Ta2CrAl3 [R-3m] | DFT (r2SCAN) | ε2^inter(0.5 eV): 54 | ε2^inter(0.75 eV): 46 | ε2^inter(1 eV): 28 | ε2^inter(1.25 eV): 27 | ε2^inter(1.5 eV): 26 | ε2^inter(2 eV): 26